DFT results

a-Ga-Zn-O (cation ratio Ga:Zn = 1:1), O vacancy (charge +1; the missing O was bonded to 2 Ga and 1 Zn; nearest metals Ga at 1.7 Å, Ga at 1.9 Å, Zn at 2.6 Å, Zn at 2.8 Å and Ga at 3.3 Å) / r2SCAN (remark: not checked against measurements; a learned potential made the glass; it may ionize in a larger cell; this form is never the stable one in HSE06) / RMS field spread σ_B of the whole In, Ga and H EPR hyperfine pattern about its center of gravity 57.5 mT / square root of the second central moment of the full EPR spectrum due to In, Ga and H hyperfine interactions without the nucleus contributing most 11.0 mT / PR_spin (fraction of cell, ≈160 atoms) 0.051
amorphous InGaZnO_x (In/Ga/Zn molar ratio 2/1/2), O atom (bonded to 2 In and 2 Zn at 1.99 to 2.17 Å), sample 2, generated by quenching, no defect introduced / r2SCAN with semicore states (remark: such values missed their lab check; a learned potential made the glass) / electric quadrupole coupling constant C_Q of the O-17 nucleus -2.18 MHz
amorphous InGaZnO4, Zn atom (bonded to 4 O; 3.93 Å from the defect) at interstitial H (charge -1; as H on metal; nearest metals Ga at 1.6 Å, Zn at 2.9 Å, Ga at 3.2 Å, In at 3.2 Å and Ga at 3.3 Å) / r2SCAN (remark: not checked against measurements; a learned potential made the glass; usually not the lowest form at this charge; without the cell's charged background, about 0.2 eV higher per unit of positive charge; with the core hole its sign may differ) / initial-state contribution to the Zn 1s binding energy shift from the average over Zn atoms in the defect-free film -0.16 eV / Zn 1s binding energy shift in the initial-state approximation, relative to the same atom without the defect -0.04 eV
amorphous SiO2 with 4.1 OH per nm², O atom (in a molecule with no bond to the surface; bonded to C; one of 3 alike) of intact adsorbed tricarbonyl(1,3-cyclohexadiene)ruthenium, coverage 0.69 per nm² / r2SCAN ΔSCF on r2SCAN+rVV10 geometries (remark: its lab check passed, but had no case like this; one small patch, and a learned potential made the glass; the surface is metastable, as it has a lower form) / O 1s XPS binding energy referred to the vacuum level of the surface before adsorption and calibrated to a single measured peak 538.73 eV / O 1s core-level shift with respect to the substrate line 0.53 eV / O 1s core-level shift excluding final-state screening, relative to the same line of the substrate 1.39 eV / core-hole screening contribution to the O 1s BE shift relative to the substrate signal -0.86 eV
Si(100) (2×1) reconstructed surface with every dimer atom capped by one H, Si2Cl6 adsorbed, surface cell area 1.18 nm² / ωB97M-V//r2SCAN+rVV10 (remark: not checked against measurements) / molecular E_ads, negative for exothermic adsorption -0.64 eV
a-In-Zn-O (cation ratio In:Zn = 2:1), O atom (bonded to 1 In and 3 Zn at 1.93 to 2.45 Å), sample 1, generated by quenching, no defect introduced / LAK on r2SCAN geometries (remark: such values missed their lab check; a learned potential made the glass) / electric quadrupole coupling constant C_Q of the O-17 nucleus -1.46 MHz
aqueous conversion of [ZrCl(H2O)7]³⁺ (dodecahedral, singlet) to [ZrCl(H2O)8]³⁺ (tricapped trigonal prismatic, singlet), reaction balanced with liquid water / ωB97M-V/SMD//B3LYP-D4 with no outer waters (remark: not checked against measurements) / Gibbs energy change under standard-state conditions at 25 °C 21.2 kJ mol⁻¹
gaseous CoH(CO)3, name: tricarbonylhydridocobalt / CCSD(T)//ωB97X-D3(BJ) (remark: not checked against measurements) / electron affinity (vertical) 1.00 eV
isolated neutral Ar–Mn diatomic system, lowest electronic state found, relative to the separated-atom limit / scalar-relativistic CCSD(T) (remark: not checked against measurements; less sure, as one determinant describes the pair poorly) / V(r = 0.2 Å) 8617.7 eV
polar orthorhombic (Pca21) Hf0.5Zr0.5O2 with In on 12.5% of the cation sites and Nb on 12.5% of the cation sites, stress-free, one quasi-random Hf12Zr12In4Nb4O64 cell, uniform polarization reversal through the tetragonal structure / r2SCAN+rVV10 (remark: not checked against measurements) / polarization switching barrier 49.9 meV per formula unit / energy of the switched state relative to the initial state, with the dopant sites unchanged -1.2 meV per formula unit / ½ΔP on switching, c-axis component 53.4 μC/cm²
amorphous In-Ga-Zn oxide (In:Ga:Zn = 4:2:3), O atom (bonded to 3 In at 2.07 to 2.16 Å), defect-free, quenched sample 6 / r2SCAN (remark: such values missed their lab check; a learned potential made the glass) / electric quadrupole coupling constant C_Q of the O-17 nucleus 4.99 MHz / asymmetry parameter of the nuclear quadrupole interaction 0.71
Ge dangling bond back-bonded to three Ge atoms near the Al2O3/Ge(001) interface, 0.3 Å into the Ge from interface 1, the upper (001) face of Ge against Al2O3, Fermi level at the VBM of Ge, against H2 molecules / HSE06 (remark: one site in one model; not checked against measurements) / formation energy starting from the H-saturated site, charge state q = -1 0.75 eV
zinc-blende Ge0.5Si0.5, Br_Ge / r2SCAN with HSE06 band edges (remark: a lower state may be missing) / donor level (+/0) above E_v 0.71 eV / donor level (+/0) below E_c 0.39 eV
[HfCl2(OH)4]²⁻ dissolved in water, octahedrally coordinated, singlet spin state / B3LYP-D4/C-PCM with 12 explicit outer waters / mean bond length ⟨Hf–Cl⟩ 2.712 angstrom / average hafnium–hydroxide bond distance 2.048 angstrom / hydrogen-bond number N_HB (donor: solute, acceptor: outer waters) 3 / count of accepted hydrogen bonds from outer-sphere water 10
amorphous Ta2O5 surface model (OH coverage = 4.7 nm⁻²), band of the bend of OH bonded to two Ta (the lower in wavenumber of 2 such; one mode per cell), 1.3 nm² surface cell / PBEsol (remark: not checked against measurements; one small patch, and a learned potential made the glass; rough, from few k-points) / sum of the two in-plane components of the infrared intensity per cell 150 km/mol
amorphous InGaZnO_x (In/Ga/Zn molar ratio 2/1/3), O atom (bonded to 1 In and 2 Zn at 1.84 to 2.11 Å), sample 2, generated by quenching, no defect introduced / r2SCAN with semicore states (remark: such values missed their lab check; a learned potential made the glass) / electric quadrupole coupling constant C_Q of the O-17 nucleus 4.03 MHz